Calculated properties

Task: estimate the ωB97M-V/SMD//B3LYP-D4 with no outer waters result for the aqueous [AsO2(H3SiO4)(OH)]⁻ ion (tetrahedral, singlet, ligand bound by 1 O, protonated at O ×3; ligand, in any protonation state: silicate).
Answer: IAO charge on As 2.13 e, net charge on the H3SiO4 ligand from IAO population analysis -0.57 e, intrinsic atomic orbital (IAO) charge of the hydroxo ligand -0.43 e, mean IAO partial charge per oxo oxygen -1.06 e and IAO charge on the most positive H 0.427 e

Q: What does ωB97M-V/SMD//B3LYP-D4 with no outer waters give for aqueous [AsOCl(OH)]⁻ (trigonal pyramidal, singlet)?
A: The IAO charge on As is 1.19 e, the IAO-derived charge of ligand Cl is -0.60 e, the IAO partial charge on the oxo oxygen is -1.09 e, the intrinsic atomic orbital (IAO) charge of the hydroxo ligand is -0.49 e and the IAO charge on the most positive H is 0.385 e.

Q: What does ωB97M-V/SMD//B3LYP-D4 with no outer waters give for [As(H2PO4)(OH)2] in water (trigonal pyramidal, singlet, ligand bound by 1 phosphoryl O, protonated at phosphoryl O ×2; ligand, in any protonation state: phosphate)?
A: The IAO charge on As is 1.44 e, the net charge on the H2PO4 ligand from IAO population analysis is -0.68 e, the mean partial charge per coordinated hydroxide in the intrinsic atomic orbital basis is -0.38 e and the IAO charge on the most positive H is 0.424 e.

Q: What does ωB97M-V/SMD//B3LYP-D4 with no outer waters give for [AsCl(OH)2] in water (trigonal-pyramidal geometry, singlet state)?
A: The IAO charge on As is 1.27 e, the IAO-derived charge of ligand Cl is -0.44 e, the mean partial charge per coordinated hydroxide in the intrinsic atomic orbital basis is -0.42 e and the IAO charge on the most positive H is 0.408 e.

Q: What does ωB97M-V/SMD//B3LYP-D4 with no outer waters give for the aqueous [As(C6H4O2)(OH)4]⁻ ion (octahedral, singlet, ligand bound by 2 phenolic O; ligand, in any protonation state: catecholate)?
A: The IAO charge on As is 2.07 e, the intrinsic atomic orbital charge on the catecholate ligand is -1.12 e, the mean partial charge per coordinated hydroxide in the intrinsic atomic orbital basis is -0.49 e and the IAO charge on the most positive H is 0.402 e.

Task: estimate the ωB97M-V/SMD//B3LYP-D4 with no outer waters result for aqueous [AsO2(OH)]²⁻ (trigonal pyramidal, singlet).
Answer: IAO charge on As 1.13 e, intrinsic atomic orbital (IAO) charge of the hydroxo ligand -0.61 e, mean IAO partial charge per oxo oxygen -1.26 e and IAO charge on the most positive H 0.370 e

Q: What does ωB97M-V/SMD//B3LYP-D4 with no outer waters give for [AsCl3] in water (trigonal-pyramidal geometry, singlet state)?
A: The IAO charge on As is 0.95 e and the ⟨q_IAO⟩ of the Cl ligands is -0.32 e.